DFT results

| compound | system | method | remark | theoretical strain-only band gap change ΔE_g on doping [eV] |
|---|---|---|---|---|
| F-43m AlP containing 3.8×10²⁰ cm⁻³ of Si_P defects (1.56% of P sites) | periodically repeated neutral impurity with -43m point symmetry, at the pure host's r2SCAN lattice constants | r2SCAN | not checked against measurements; another form is close in energy, and other methods may prefer it | 0.004 |
| Se-doped Ge (Fd-3m, 6.8×10²⁰ cm⁻³, 1.56 at.% substitutional Se) | periodic neutral impurities, r2SCAN lattice of the undoped host | r2SCAN | not checked against measurements | -0.029 |
| GaAs (F-43m) with Sc on 3.12% of the Ga sites (6.9×10²⁰ cm⁻³) | periodic array of neutral dopants, at the undoped r2SCAN lattice | r2SCAN | not checked against measurements | -0.068 |